* Ti₃Mo₂Si₃ (titanium molybdenum silicide) in Amm2: DFT-r2SCAN mass per unit volume 5.91 g/cm^3, formation energy ΔE_cp relative to the most competing phases 93 meV per atom, E_coh 5.54 eV per atom, total DOS at the Fermi energy 0.59 per eV per atom